Crystal; System; Theory; Remark; Result
oxygen vacancy with an added hydrogen atom near the interface of amorphous SiO₂ deposited on β-Ga₂O₃(2̄01); 1.0 Å into the β-Ga2O3 from interface 1; TASK; "one site in one model; a metastable level in HSE06; the passivant doesn't stay bonded at the defect; the defect moves or rebonds away from this site; its depth differs with its charge; the same calculation in HSE06 missed its lab check"; thermodynamic transition level ε(+2/+1) relative to the β-Ga₂O₃ VBM 1.53 eV
Sn on Ga's site with added H near the interface of amorphous Al2O3 on β-Ga2O3(-201); 0.5 Å into the β-Ga2O3 from interface 1; HISS; "one site in one model; a metastable level in HSE06; includes a wider rearrangement of the stack; the same calculation in HSE06 missed its lab check"; thermodynamic transition level ε(+1/0) relative to the β-Ga₂O₃ VBM 3.18 eV